Computed values

When a P substitutional on Se (PSe) in rhombohedral Ga₇Se₁₀ (R32) (Wyckoff position 18f (0.03, 0.47, 0.39)) is calculated with r2SCAN+rVV10 with HSE06 band edges, the unpaired electrons (charge +1) is 0.00, the unpaired electrons (charge 0) is 1 and the unpaired electrons (charge -1) is 0.00.
When the orthorhombic AlPtTb (100) surface (Pnma) (top layer Tb, then Al) is calculated with r²SCAN, the tensile surface stress averaged over directions is 1.5 N/m.
We ran r²SCAN on the orthorhombic CuIrS₄Sn (103) surface (Imma) (top layer Cu, then 2 S) and found that its work function is 5.4 eV.
When F on Se's site in Cu2CdSiSeS3 (Cm) is calculated with HSE06 (remark: further charges may be stable), the transition level above valence band (+1/-1) is 1.99 eV and the transition level below conduction band (+1/-1) is 0.10 eV.
When a N substitutional on Te (NTe) in cubic CaTe₂ (Pa3̄) (in the growth limit that most favours this defect) is calculated with r2SCAN+rVV10 with HSE06 band edges, the formation energy with Fermi level in mid gap is 3.33 eV.
We ran r²SCAN on the monoclinic Bi₂CaO₆Rh (101̄) surface (P2₁/c) (top layer 2 O, then O) and found that its moment within spheres of topmost atoms (Rh) is 0.50 μB.
When the orthorhombic GaPdSm (101) surface (Pnma) (top layer Sm, then Pd, Sm and Ga) is calculated with r²SCAN, the tensile surface stress averaged over directions is 1.2 N/m.
We ran r2SCAN with HSE06 band edges on a Ta vacancy (VTa) in orthorhombic N₃TaZn₂ (Cmc2₁) (remark: further charges may be stable) and found that its zero phonon line (hole capture at charge 0) is 2.31 eV, its relaxation energy (hole capture at charge 0) is 0.80 eV, its mean phonon energy (hole capture at charge 0) is 102 meV, its classical barrier to nonradiative capture (hole capture at charge 0) is 0.72 eV, its emission peak if radiative (hole capture at charge 0) is 1.51 eV and its emission width at 300 K (hole capture at charge 0) is 0.68 eV.
We ran r2SCAN+rVV10 on the rhombohedral Cr₃GaTe₈Zn₂ (0001) surface (R3̄m) (top layer Ga, then Zn) and found that its work function is 4.7 eV.
When the orthorhombic Cu₂O (101) surface (Imma) (top layer half a plane of Cu, then Cu₃O₂) is calculated with r²SCAN, the tensile surface stress averaged over directions is 1.1 N/m.
When Fe on Al's site in CdAl4Sb4S (R3m) (site 3a at 0 0 0.39, in the growth that favours it most) is calculated with r2SCAN+rVV10 with HSE06 band edges, the formation energy with Fermi level at valence band top (charge 0) is 1.74 eV, the formation energy with Fermi level at valence band top (charge -1) is 2.32 eV and the formation energy with Fermi level at valence band top (charge -2) is 3.98 eV.
We ran r²SCAN on the (001) surface of CuMnCrO4 (Imma) (ending in 2 O over 2 Cr) and found that its work function is 4.7 eV.
We ran r²SCAN on N on O's site next to Y on Zr's site in monoclinic ZrO2 (P21/c) and found that its transition level above valence band (+4/+3) is 0.28 eV, its transition level above valence band (+3/+1) is 0.90 eV and its transition level above valence band (+1/-2) is 1.35 eV.
When CaHBr (P4/nmm) is calculated with r2SCAN+rVV10, the layer strain when freed is -1.1 %, the layer spacing in the crystal is 7.87 Å and the shortest contact between layers is 3.81 Å.
When a Co substitutional on Zn (CoZn) in trigonal CaSb₂Zn₂ (P3̄m1) (in the growth limit that most favours this defect) is calculated with r2SCAN+rVV10 with HSE06 band edges (remark: further charges may be stable), the formation energy with Fermi level at valence band top (charge +1) is 1.39 eV, the formation energy with Fermi level at valence band top (charge 0) is 0.78 eV, the formation energy with Fermi level at valence band top (charge -1) is 0.88 eV and the formation energy with Fermi level at valence band top (charge -2) is 1.82 eV.
We ran r2SCAN with HSE06 band edges on a Mg-on-Al antisite defect (MgAl) in monoclinic Al₁₄Mg₃O₂₄ (Cm) (at (0.0, 0.25, 0.38) on the 4b Wyckoff position) (remark: further charges may be stable) and found that its unpaired electrons (charge 0) is 1 and its unpaired electrons (charge -1) is 0.00.
When cinnabar-type HgTe is calculated with r2SCAN+rVV10, the formation energy is -0.2 eV/atom. Experiment gives HgTe (cubic, F-43m) a formation enthalpy of -32.2 kJ/mol (298 K).
We ran r²SCAN on the hexagonal GeMnSc (0001) surface (P6̄2m) (top layer Mn₃Ge₂, then Sc₃Ge) and found that its work function is 4.5 eV.
When the tetragonal BeCdTe₂ (110) surface (I4̄2d) (top layer Te, then CdBe) is calculated with r2SCAN+rVV10, the surface energy is 0.5 J/m2.
When a Se-on-Cl antisite defect (SeCl) in monoclinic AgBi₂ClSe₃ (P2₁/m) (in the growth limit that most favours this defect) is calculated with r2SCAN+rVV10 with HSE06 band edges, the formation energy with Fermi level in mid gap is 0.24 eV.
When a F substitutional on O (FO) in orthorhombic Nb₂O₁₄S₃ (Pna2₁) (crystallographic site 4a located at 0.12, 0.65, 0.23) is calculated with r2SCAN with HSE06 band edges (remark: further charges may be stable), the transition level above valence band (+1/0) is 3.44 eV and the transition level below conduction band (+1/0) is 1.31 eV.
When the (10-10) surface of LiHg3 (P63/mmc) (ending in 2 Hg over LiHg) is calculated with r²SCAN, the surface energy is 0.4 J/m2.
We ran PBE0 on a vacancy of O next to a vacancy of O in ZrSiO4 (I41/amd) and found that its metastable transition level above valence band (0/-1) is 6.24 eV and its metastable transition level above valence band (-1/-2) is 6.26 eV.
We ran r²SCAN on a random substitutional alloy of CaAu₀.₅Zn₁.₅ (Imma) and found that its formation energy is -0.5 eV/atom.
We ran r2SCAN+rVV10 on the chalcostibite-type CuSbSe₂ (100) surface (top layer 2 Se, then Sb) and found that its empty surface states below conduction bottom is 0.51 eV and its tensile surface stress averaged over directions is 1.2 N/m.
When the (001) surface of AuSb2F12 (P-1) (ending in F over F and SbF) is calculated with r2SCAN+rVV10, the outer atoms move out from slab middle (F) is 0.02 Å.
We ran DD-RSH-CAM on Li on Zn's site in Zn2WO4 (C2/c) (remark: further charges may be stable) and found that its transition level above valence band (+1/-1) is 1.13 eV and its transition level below conduction band (+1/-1) is 0.99 eV.
When a Cr substitutional on Mg (CrMg) in tetragonal CdMgSe₄Zn₂ (I4̄2m) (in the growth limit that most favours this defect) is calculated with r2SCAN+rVV10 with HSE06 band edges, the formation energy with Fermi level at valence band top (charge +2) is -0.32 eV, the formation energy with Fermi level at valence band top (charge +1) is -0.24 eV, the formation energy with Fermi level at valence band top (charge 0) is 0.75 eV and the formation energy with Fermi level at valence band top (charge -1) is 3.02 eV.
When the (001) surface of Co(OH)2 (C2/m) (ending in H over O) is calculated with r2SCAN+U+rVV10, the surface energy is 0.3 J/m2.
When a dilute B substitutional on Ge (BGe) in hexagonal Ge₆HfMn₆ (P6/mmm) is calculated with r²SCAN (remark: with a chemical potential of 0.0 eV for the replaced atom), the heat of solution from its element is 1.08 eV.
When a Se vacancy (VSe) in trigonal O₂SSeSr₂Zn₂ (P3m1) is calculated with r2SCAN with HSE06 band edges, the zero phonon line (hole capture at charge +1) is 1.77 eV, the relaxation energy (hole capture at charge +1) is 1.07 eV, the mean phonon energy (hole capture at charge +1) is 25 meV, the lower bound on the Huang Rhys factor (hole capture at charge +1) is 42.2, the classical barrier to nonradiative capture (hole capture at charge +1) is 0.12 eV and the emission peak if radiative (hole capture at charge +1) is 0.70 eV.
We ran r²SCAN on Zr in dilute solid solution in Al₂C₃Ti₅ MAX phase (remark: it replaces Ti) and found that its heat of solution at saturation is 0.56 eV and its change of volume is 5.7 Å³ per solute atom.